Simulation summary

Compound	Space group	System	Functional	Remark	Si-29 contact hyperfine constant [MHz]	Anisotropic part b of the silicon-29 hyperfine interaction (where A∥ = a + 2b) [MHz]
4H-SiC	P63mc	B on Si's site next to interstitial H, 4H polytype, charge -1, spin 1/2, on the hexagonal site of Si, about C3v symmetry, nucleus: Si with 4 C at 1.88 to 1.89 Å, 4.77 Å from the atom with the most spin, mean of 3 alike	PBEsol on HSE06 geometries	the isotropic part lacks core polarization	-12.3	0.07
Si (elemental silicon)	-	Al_Si–v_Si, charge -2, spin 1/2, about C2h symmetry, nucleus: Si with 4 Si at 2.35 to 2.36 Å, 3.97 Å from the atom with the most spin, mean of 4 alike	PBEsol on HSE06 geometries	the isotropic part lacks core polarization	-6.38	-2.09